| compound | space group | case | theory | trap level Et − Ev (+/0) [eV] | trap level Et − Ev (0/-) [eV] | trap level Et − Ev (-/2-) [eV] |
|---|---|---|---|---|---|---|
| diamond cubic Si | Fd3̄m | Au_Si-B_Si complex | DFT (r2SCAN) | 0.14 | 0.41 | 0.90 |